## 4H-SiC (P63mc), P on Si's site next to Ti on Si's site, in its lowest form at each charge
HSE06 results
remark: not checked against measurements
lowest principal value of the elastic dipole (positive if it expands the crystal) (charge +1, Fermi level at the valence band top): -3.1 eV
middle principal value of the elastic dipole (positive if it expands the crystal) (charge +1, Fermi level at the valence band top): 5.3 eV
highest principal value of the elastic dipole (positive if it expands the crystal) (charge +1, Fermi level at the valence band top): 8.5 eV